r2SCAN+rVV10//rev-vdW-DF2 run on *CH3C(CH3)N + *O → *CH3C(CH2)N + *OH on Mo(111) (remark: the same calculation in rev-vdW-DF2 missed its lab check) finished: activation barrier with respect to the separately adsorbed reactants = 0.82 eV
rev-vdW-DF2 run on the reaction CH* + O* → OH* + C* on Ru(0001) (remark: this method missed its lab check) finished: activation barrier with respect to the separately adsorbed reactants = 1.91 eV